Calculated properties

formula & symmetry & case & method & remark & result \\
\hline
lutetium silver oxide (LuAgO2) & P63/mmc & - & optB88-vdW+U & - & computed Eg^dir 2.347 eV \\
MgHg2ZnTe4 & P3m1 & +1.12% shear strain between [11-20] and [0001] & r2SCAN & - & computed Eg^dir 0.467 eV \\
strontium orthogermanate & P21/m & at 4 GPa & HSE06 & - & computed Eg^dir 5.659 eV \\
GePb2Te3 & P-3m1 & - & HSE06 & - & lowest zone-center optical phonon frequency (negative if imaginary) -53.11 1/cm \\
lithium cesium chloride (Li2CsCl3) & Immm & - & BEEF-vdW & - & E_form -2.03 eV/atom \\
SnGe4 & R3m & - & PET-OMat-S (machine-learned potential) & without LO-TO splitting & ω_max(Γ) 265 1/cm \\
L12 SnNi3 & Pm-3m & +3% biaxial strain in the (001) plane & vdW-DF-cx & without LO-TO splitting & ω_max(Γ) 255 1/cm \\
Ru3Ga intermetallic & I4/mmm & - & r2SCAN & - & DOS within ~0.2 eV of EF 1.106 states/eV per atom; average Fermi velocity 3.713 10⁵ m/s \\